Calculations on tetragonal BIrNSr (P4/nmm) with DFT (PBEsol) yield a lowest optical-branch frequency at the BZ center (negative for an imaginary mode) of 92.16 cm⁻¹.